Calculated properties

## InSb-I, scandium-for-indium substitution (ScIn)
DD-RSH-CAM results
nearest-neighbor Sc-Sb distance (charge state 0): 2.83 angstrom
scandium displacement from the lattice site in the 0 charge state: 0.13 angstrom